Within r²SCAN ΔSCF, a phosphorus–vacancy defect pair (PTe–VTe) in sphalerite-type CdTe (charge +1, atom: Cd with 1 P at 2.46 Å and 2 Te at 2.82 Å, 2.5 Å from the defect) (remark: such values missed their lab check, which had only other elements) is found to have a change in cadmium 3d binding energy from its perfect-crystal value of 0.31 eV, a Cd 3d BE shift due to initial-state effects, relative to the perfect lattice of 0.28 eV and a screening contribution to the Cd 3d binding-energy shift with respect to the pristine crystal of 0.03 eV.
Within r²SCAN with HSE06 band edges, vanadium incorporated on the cadmium sublattice in zinc blende CdS (space group #216) (remark: a charge may not be stable; this method missed its lab check on levels) is found to have a ZPL energy for electron capture by the +2 charge state of 1.92 eV, a Franck-Condon shift dFC for capture of an electron by a center of charge +2 of 0.40 eV, an average phonon energy for electron capture in charge state +2 of 37 meV, a lower bound on the Huang–Rhys factor S for electron capture in charge state +2 of 10.9, a classical electron capture barrier for charge state +2 of 1.44 eV and an emission FWHM at room temperature for electron capture in charge state +2 of 0.36 eV.
An O atom (bonded to 1 In, 1 Ga and 1 Zn; 2.78 Å from the defect) at an O vacancy holding one H (charge +1; as H on metal; the missing O was bonded to 1 In, 2 Ga and 1 Zn; nearest metals Ga at 1.8 Å, In at 2.0 Å, Ga at 2.6 Å, Zn at 3.1 Å and Ga at 3.2 Å) in amorphous indium gallium zinc oxide with an atomic ratio of In:Ga:Zn = 3:2:1 was studied in r²SCAN (remark: such values missed their lab check; a learned potential made the glass), where its ¹⁷O NMR quadrupolar coupling parameter C_Q equals 5.84 MHz and its asymmetry parameter of the nuclear quadrupole interaction equals 0.15.
The reaction CH3(g) + H* → CH4(g) (abstraction by a radical) at a surface Si atom on H:Si(001)-2×1 (2.36 nm² cell) was studied in transition-state theory on r²SCAN+rVV10 (remark: this method missed its lab check on barriers), where its common logarithm of the reaction rate in s⁻¹ per open site under 1 Torr of reactant gas at 400 °C equals 4.3, its common logarithm of the reaction rate in s⁻¹ per open site under 1 Torr of reactant gas at 600 °C equals 4.5, its common logarithm of the reaction rate in s⁻¹ per open site under 1 Torr of reactant gas at 800 °C equals 4.6 and its common logarithm of the reaction rate in s⁻¹ per open site under 1 Torr of reactant gas at 1000 °C equals 4.7.
One H2 molecule in non-crystalline SnO2 was studied in rev-vdW-DF2 on r²SCAN+rVV10 geometries (remark: not checked against measurements; a learned potential made the glass; for the intact gas, which may also react with the glass), where its energy of solution at the energetically preferred site (w.r.t. the free gas, negative means bound, median of 5 model cells) equals 0.31 eV.
the second intermediate in the aqueous cleavage of the Si-O bond of Si(CF3)(OH)2-OSiH3 (a cluster model of a low-k film or a silane's monolayer) by acid hydrolysis with H3O⁺ (3 further explicit waters, etchant at 1 mol/L, associative path; at this point: adduct) was studied in ωB97M-V/SMD//B3LYP-D4, where its Si(central)–O(leaving) Wiberg index equals 0.43, its IAO-derived charge of the silicon center equals 1.75 e and its IAO charge q(O) of the leaving atom equals -0.84 e.
a free-standing (101) film of 5 cation layers cut from tetragonal (P42/nmc) HfO2 (indexed on a 3.6 × 3.6 × 5.2 Å cell, with 1 × (O replaced by 2 Cl) on each face per 45 Å² cell) was studied in LDA on r²SCAN+rVV10 geometries (remark: not checked against measurements; the bare film is only metastable), where its reaction energy relative to the bare film per O replaced by 2 Cl, consuming HCl and releasing H2O (negative if favorable) equals -2.295 eV.
An H atom (neighbours Ga at 1.67 Å (which has 4 O), In at 2.06 Å (5 O); nearest O at 2.55 and 2.74 Å; H at 2.26 Å) at an O vacancy holding two H (charge 0; as two H on metals; the missing O was bonded to 1 In and 2 Ga; nearest metals Ga at 1.9 Å, Ga at 2.0 Å, In at 2.5 Å, In at 3.1 Å and In at 3.3 Å) in amorphous indium-gallium oxide (2:1 In:Ga) was studied in LAK on r²SCAN geometries (remark: such values missed their lab check, which had only other elements; a learned potential made the glass), where its ²H quadrupole coupling constant C_Q equals 0.075 MHz and its asymmetry parameter of the nuclear quadrupole interaction equals 0.07.